1. monoclinic AgCsSi2Te4 in P2/m: r²SCAN+rVV10 net magnetic moment 0.00 μB/atom